Calculated properties

compound  case  theory  remark  net W growth per cycle (200 °C) [atoms/nm²]
thermal (plasma-free) ALD of W on W(110), WBr5 + NH3 chemistry  doses: 10 Pa for 2 s then 100 Pa for 10 s, with 5 s purges  a mean-field microkinetic model on optB88-vdW//rev-vdW-DF2 (worse than guessing on published processes)  this model missed its lab check; saturation is unsure, as dense layers rebuild the surface; no growth of W, with solid W2N favoured; that may be false, as this functional puts deposition too far uphill; the outcome rests on a by-product's vapour pressure, which is very unsure  0.00